{"compound": "Ge2InSbTe5", "space_group": "P3m1", "system": "neutral interstitial oxygen (O_i), 36-atom cell, from the pure elements", "method": "DFT (PBE)", "remark": "doubtful: it includes the strain energy of another functional's geometry", "formation energy E_f [eV]": -0.78}
{"compound": "RuNiSi4", "space_group": "P4/mmm", "system": "(101) surface, 12.7 Å film", "method": "DFT (PBEsol)", "surface energy per unit area [J/m^2]": 1.18}
{"compound": "CaMg14Nb", "space_group": "P-6m2", "system": "neutral Mg vacancy (next to 2 Ca and 10 Mg), 48-atom cell, from the pure elements", "method": "DFT (r2SCAN)", "remark": "doubtful: it includes the strain energy of another functional's geometry", "formation energy E_f [eV]": 0.74}
{"compound": "GeAs", "system": "2D sheet", "method": "DFT (PBEsol)", "conduction band minimum below the vacuum level [eV]": 3.91}
{"compound": "IrO2", "space_group": "P42/mnm", "system": "neutral Ir vacancy, 24-atom cell", "method": "DFT (PBEsol)", "average outward displacement of the defect's nearest neighbors [Å]": 0.097, "displacement d_max of the most displaced host atom [Å]": 0.134}
{"compound": "LiTiO2", "space_group": "I4_1/amd", "system": "neutral lithium antisite on the titanium site (LiTi), 32-atom cell, from the pure elements", "method": "PET-OMat-S (machine-learned potential)", "formation energy E_f [eV]": 0.17}
{"compound": "InAlGaAs3", "space_group": "C2221", "method": "DFT (PBEsol)", "effective mass of electrons [mₑ]": 0.04}
{"compound": "ordered GeS0.5Se1.5", "system": "neutral selenium vacancy (VSe) (site 3 of 3) in a sheet, 36-atom cell", "method": "DFT (PBEsol)", "vertical height h between the lowest and highest atoms [Å]": 3.079, "average outward displacement of the defect's nearest neighbors [Å]": 0.273, "displacement d_max of the most displaced host atom [Å]": 0.277}
{"compound": "TiW2NiGe8", "space_group": "Pm", "method": "vdW-DF", "formation energy from the elements [eV/atom]": 0.14}
{"compound": "sanmartinite (ZnWO4)", "system": "neutral tungsten antisite on the zinc site (WZn), 24-atom cell, from the pure elements", "method": "DFT (PBEsol)", "formation energy E_f [eV]": 2.03}
{"compound": "ScAl5N6", "space_group": "C2/m", "system": "phosphorus substituting for nitrogen (PN) (site 2 of 2), 1 in 18", "method": "DFT (r2SCAN)", "substitution energy E_sub [eV]": 5.66}
{"compound": "half-Heusler HfCoBi", "space_group": "F-43m", "system": "iron substituting for cobalt (FeCo), 1 in 8", "method": "DFT (r2SCAN)", "lattice parameter a [Å]": 6.156, "⟨d⟩ from the doped site to its 8 NNs [Å]": 2.680, "volume change per atom [%]": 0.647}
{"compound": "Zr2TaC2N", "space_group": "I4/mmm", "system": "(001) surface, 20.5 Å film", "method": "DFT-LDA", "remark": "doubtful: it includes the strain energy of another functional's geometry", "surface energy per unit area [J/m^2]": 2.06}
{"compound": "KLuF4", "space_group": "R-3m", "system": "(11-20) surface, 7.8 Å film", "method": "DFT (PBEsol)", "remark": "doubtful", "E_vac − E_VBM [eV]": 7.11}
{"compound": "ordered Ta0.5Nb0.5P2", "space_group": "Cm", "method": "hybrid DFT (HSE06)", "remark": "doubtful: the step to a band edge, which was taken from another method's bands, may not hold here", "calculated energy gap [eV]": 0.00}
{"compound": "AlN", "system": "germanium substituting for aluminum (GeAl) in a sheet, 1 in 16", "method": "DFT (PBE)", "remark": "doubtful: it includes the strain energy of another functional's geometry", "substitution energy E_sub [eV]": 3.44}